Formula, System, Functional, Remark, Result
(001)-oriented monoclinic HfO2 with an aminated surface of 3.8 NH2 bridges and 3.8 OH bridges per nm², "reaction SiMe3(NMe2) → SiMe3* + NMe2* (SiMe3(NMe2) = (dimethylamino)trimethylsilane), A = 1.06 nm² per cell", HSE06-D3(BJ)//r²SCAN+rVV10, r2SCAN+rVV10 missed its lab check on barriers; the slab has a lower form, energy barrier with respect to the adsorbed state 1.02 eV; transition-state energy referenced to the reactants at infinite separation 0.16 eV
"CoSi2(111) (bare, Si-Co-Si termination)", "Cl atom (bonded to Si and Co of the surface) of reacted Si2Cl6 (split into Cl5Si2 (on Co) and Cl (on Co and Si)), adsorption density 0.91 nm⁻²", RPBE ΔSCF on r²SCAN+rVV10 geometries, not checked against measurements; other products may be lower, Cl 2p3/2 binding energy shift relative to Cl bonded to Si in gas-phase Si2Cl6 (work function of the adsorbate-free surface added) -2.52 eV
Pu2C3-type diyttrium tricarbide, geometry optimized at the r²SCAN level, LAK, -, ballistic conductance per unit area across the (001) plane 0.121 ×10¹⁵ S/m²; ballistic conductance per unit area across the (110) plane 0.124 ×10¹⁵ S/m²; ballistic conductance per unit area across the (111) plane 0.126 ×10¹⁵ S/m²
a-InGaZnO (In:Ga:Zn = 5:1:6), "O atom (bonded to 1 In and 2 Zn; 3.72 Å from the defect) at an O vacancy (charge +2; the missing O was bonded to 2 In and 1 Ga; nearest metals In at 2.2 Å, Ga at 2.5 Å, Zn at 3.2 Å, Zn at 3.3 Å and In at 3.3 Å)", LAK on r²SCAN geometries, such values missed their lab check; a learned potential made the glass; includes a lasting rearrangement of the glass, ¹⁷O NMR quadrupolar coupling parameter C_Q 4.18 MHz